Calculated properties

| Compound | System | Functional | Remark | Shortest Co-Si bond distance [Å] | Longest Co–Si bond length [Å] | Length of the Co-Cl bond to the adsorbed species [Å] |
|---|---|---|---|---|---|---|
| (111)-oriented CoSi2 with a bare surface ending in the atomic planes Si, Co, Si | surface Co atom (bonded to 7 Si, and to Cl of the adsorbate; 0.5 Å below the adsorbate-free surface's top heavy atom) beside reacted SiMeCl3 (split into CH3Cl2Si (on Co and Si) and Cl (on Co and Si)), coverage 0.91 per nm² | r2SCAN+rVV10 | other products may be lower | 2.26 | 2.38 | 2.41 |